{"compound": "Co2GeSe", "space_group": "Pmc21", "system": "(110) surface", "method": "r2SCAN", "remark": "on (110), next to Co", "r2SCAN transition-state energy for H₂ dissociation [eV]": 0.01}
{"compound": "Ba3Fe3N5", "space_group": "P-1", "system": "(100) surface", "method": "r2SCAN", "remark": "on (100), next to Ba and Fe, at a higher saddle than the lowest, with the bond at 1.67 Å", "r2SCAN transition-state energy for H₂ dissociation [eV]": 0.83}
{"compound": "Ni2GaSn", "space_group": "Pmn21", "system": "(010) surface", "method": "r2SCAN", "remark": "on (010), next to Ni", "r2SCAN transition-state energy for H₂ dissociation [eV]": 0.23, "r²SCAN co-adsorption energy of adjacent H₂ fragments [eV]": -0.05}